Computed values

## aluminium nitride, N interstitial paired with a N interstitial (N_i–N_i)
HSE06 hybrid DFT results
remark: the host may rearrange around N_i–N_i(-4); N_i–N_i(-4) may not be converged
metastable charge-state transition level (-3/-4) referenced to the VBM: 4.46 eV
metastable charge-state transition level (-3/-4) under the CBM: 1.14 eV

## monoclinic zirconium oxide, Ta incorporated on the Zr sublattice paired with Sr incorporated on the Zr sublattice (Ta_Zr–Sr_Zr)
r2SCAN meta-GGA results
metastable charge-state transition level (0/-1) referenced to the VBM: 0.30 eV